First-principles data

Mg2Rh3In (space group Cmmm) / r²SCAN / modulus of the indium nuclear quadrupole coupling e²Qq/h: 58.9 MHz / highest-frequency In NQR line: 9.31 MHz
tetragonal Gd<sub>2</sub>Cu<sub>2</sub>Cd (space group P4/mbm, #127) / r²SCAN / modulus of the copper nuclear quadrupole coupling e²Qq/h: 22.3 MHz / highest-frequency Cu NQR line: 11.4 MHz / V<sub>zz</sub> at the Cd nucleus: 9.25 ×10²¹ V/m² / Cd quadrupolar asymmetry parameter η<sub>Q</sub>: 0.00
tetragonal LaIr<sub>2</sub>GaSi (space group P4/nmm, #129) / r²SCAN / modulus of the gallium nuclear quadrupole coupling e²Qq/h: 14.7 MHz / highest-frequency Ga NQR line: 7.33 MHz / V<sub>zz</sub> at the Si nucleus: -1.84 ×10²¹ V/m² / Si quadrupolar asymmetry parameter η<sub>Q</sub>: 0.00
monoclinic ScHf<sub>2</sub>Te<sub>4</sub> (space group C2/m, #12) / r²SCAN+rVV10 / modulus of the hafnium nuclear quadrupole coupling e²Qq/h: 761 MHz / highest-frequency Hf NQR line: 161 MHz
hexagonal Sc<sub>3</sub>Ru<sub>3</sub>Ga<sub>2</sub>B (space group P-62m, #189) / r²SCAN / modulus of the ruthenium nuclear quadrupole coupling e²Qq/h: 67.3 MHz / highest-frequency Ru NQR line: 19.4 MHz / V<sub>zz</sub> at the Ga nucleus: 12.5 ×10²¹ V/m² / Ga quadrupolar asymmetry parameter η<sub>Q</sub>: 0.00 / modulus of the gallium nuclear quadrupole coupling e²Qq/h: 51.8 MHz / highest-frequency Ga NQR line: 25.9 MHz
tetragonal MoMn<sub>2</sub>GeN (space group P4/mmm, #123) / r²SCAN / modulus of the manganese nuclear quadrupole coupling e²Qq/h: 52.6 MHz / highest-frequency Mn NQR line: 14.1 MHz / V<sub>zz</sub> at the Ge nucleus: 2.06 ×10²¹ V/m² / Ge quadrupolar asymmetry parameter η<sub>Q</sub>: 0.00 / modulus of the germanium nuclear quadrupole coupling e²Qq/h: 9.75 MHz / highest-frequency Ge NQR line: 1.62 MHz
VHI4 (space group C2/c) / r²SCAN+U+rVV10 / modulus of the hydrogen nuclear quadrupole coupling e²Qq/h: 0.029 MHz / highest-frequency H NQR line: 0.022 MHz
trigonal ZnTiN<sub>2</sub> (space group P3m1, #156) / r²SCAN / modulus of the titanium nuclear quadrupole coupling e²Qq/h: 15.2 MHz / highest-frequency Ti NQR line: 3.26 MHz
orthorhombic Cu<sub>2</sub>ZnO<sub>3</sub> (space group Pmmn, #59) / r²SCAN+U / modulus of the zinc nuclear quadrupole coupling e²Qq/h: 13.3 MHz / highest-frequency Zn NQR line: 3.97 MHz
tetragonal AgGaGeS<sub>4</sub> (space group I-4, #82) / r²SCAN / modulus of the sulfur nuclear quadrupole coupling e²Qq/h: 21.3 MHz / highest-frequency S NQR line: 12.3 MHz
columbite-type ZnV<sub>2</sub>O<sub>6</sub> / r²SCAN / modulus of the vanadium nuclear quadrupole coupling e²Qq/h: 5.57 MHz / highest-frequency V NQR line: 1.18 MHz
LaPd2Bi (space group Pmmn) / r²SCAN / modulus of the palladium nuclear quadrupole coupling e²Qq/h: 215 MHz / highest-frequency Pd NQR line: 63.8 MHz / V<sub>zz</sub> at the Bi nucleus: 10.8 ×10²¹ V/m² / Bi quadrupolar asymmetry parameter η<sub>Q</sub>: 0.51 / modulus of the bismuth nuclear quadrupole coupling e²Qq/h: 111 MHz / highest-frequency Bi NQR line: 18.1 MHz
orthorhombic NaGaSeS (space group I2<sub>1</sub>2<sub>1</sub>2<sub>1</sub>, #24) / r²SCAN+rVV10 / modulus of the gallium nuclear quadrupole coupling e²Qq/h: 14.8 MHz / highest-frequency Ga NQR line: 7.69 MHz / V<sub>zz</sub> at the Se nucleus: 19.5 ×10²¹ V/m² / Se quadrupolar asymmetry parameter η<sub>Q</sub>: 0.99 / V<sub>zz</sub> at the S nucleus: -10.3 ×10²¹ V/m² / S quadrupolar asymmetry parameter η<sub>Q</sub>: 0.95
monoclinic CsRbMnBr<sub>4</sub> (space group P2<sub>1</sub>/m, #11) / r²SCAN+U+rVV10 / modulus of the rubidium nuclear quadrupole coupling e²Qq/h: 9.36 MHz / highest-frequency Rb NQR line: 5.02 MHz / V<sub>zz</sub> at the Mn nucleus: -1.04 ×10²¹ V/m² / Mn quadrupolar asymmetry parameter η<sub>Q</sub>: 0.89 / modulus of the manganese nuclear quadrupole coupling e²Qq/h: 8.29 MHz / highest-frequency Mn NQR line: 2.23 MHz
tetragonal MgMoNi<sub>14</sub> (space group P4/mmm, #123) / r²SCAN / modulus of the molybdenum nuclear quadrupole coupling e²Qq/h: 0.228 MHz / highest-frequency Mo NQR line: 0.068 MHz
perovskite GdScO<sub>3</sub> / r²SCAN / modulus of the scandium nuclear quadrupole coupling e²Qq/h: 6.22 MHz / highest-frequency Sc NQR line: 1.20 MHz
tetragonal CaCuZnSi<sub>2</sub> (space group I-4m2, #119) / r²SCAN / modulus of the copper nuclear quadrupole coupling e²Qq/h: 9.76 MHz / highest-frequency Cu NQR line: 4.88 MHz / V<sub>zz</sub> at the Zn nucleus: -2.59 ×10²¹ V/m² / Zn quadrupolar asymmetry parameter η<sub>Q</sub>: 0.00 / modulus of the zinc nuclear quadrupole coupling e²Qq/h: 7.65 MHz / highest-frequency Zn NQR line: 2.29 MHz
triclinic CaCoC (space group P-1, #2) / r²SCAN / modulus of the cobalt nuclear quadrupole coupling e²Qq/h: 66.0 MHz / highest-frequency Co NQR line: 14.1 MHz / V<sub>zz</sub> at the C nucleus: -3.20 ×10²¹ V/m² / C quadrupolar asymmetry parameter η<sub>Q</sub>: 0.76
RbK2AlF6 (space group P21/c) / r²SCAN / modulus of the potassium nuclear quadrupole coupling e²Qq/h: 2.06 MHz / highest-frequency K NQR line: 1.13 MHz / V<sub>zz</sub> at the Al nucleus: 0.23 ×10²¹ V/m² / Al quadrupolar asymmetry parameter η<sub>Q</sub>: 0.12 / modulus of the aluminum nuclear quadrupole coupling e²Qq/h: 0.821 MHz / highest-frequency Al NQR line: 0.246 MHz
LaTiTe3 (space group C2/m) / r²SCAN+rVV10 / modulus of the titanium nuclear quadrupole coupling e²Qq/h: 21.0 MHz / highest-frequency Ti NQR line: 4.50 MHz
rhombohedral SrRuGa<sub>2</sub> (space group R-3m, #166) / r²SCAN / modulus of the ruthenium nuclear quadrupole coupling e²Qq/h: 26.5 MHz / highest-frequency Ru NQR line: 7.96 MHz / V<sub>zz</sub> at the Ga nucleus: 9.36 ×10²¹ V/m² / Ga quadrupolar asymmetry parameter η<sub>Q</sub>: 0.00 / modulus of the gallium nuclear quadrupole coupling e²Qq/h: 38.7 MHz / highest-frequency Ga NQR line: 19.4 MHz
tetragonal GaCrGeO<sub>6</sub> (space group P4<sub>2</sub>nm, #102) / r²SCAN+U / modulus of the chromium nuclear quadrupole coupling e²Qq/h: 29.0 MHz / highest-frequency Cr NQR line: 14.7 MHz / V<sub>zz</sub> at the Ge nucleus: 1.88 ×10²¹ V/m² / Ge quadrupolar asymmetry parameter η<sub>Q</sub>: 0.08 / modulus of the germanium nuclear quadrupole coupling e²Qq/h: 8.91 MHz / highest-frequency Ge NQR line: 1.48 MHz
triclinic RbZn<sub>2</sub>MnCl<sub>8</sub> (space group P-1, #2) / r²SCAN+U+rVV10 / modulus of the zinc nuclear quadrupole coupling e²Qq/h: 13.8 MHz / highest-frequency Zn NQR line: 3.96 MHz / V<sub>zz</sub> at the Mn nucleus: -3.87 ×10²¹ V/m² / Mn quadrupolar asymmetry parameter η<sub>Q</sub>: 0.08 / modulus of the manganese nuclear quadrupole coupling e²Qq/h: 30.9 MHz / highest-frequency Mn NQR line: 9.25 MHz
trigonal Cs<sub>2</sub>ZrF<sub>6</sub> (space group P-3m1, #164) / r²SCAN / modulus of the zirconium nuclear quadrupole coupling e²Qq/h: 18.1 MHz / highest-frequency Zr NQR line: 5.42 MHz / V<sub>zz</sub> at the F nucleus: 2.06 ×10²¹ V/m² / F quadrupolar asymmetry parameter η<sub>Q</sub>: 0.30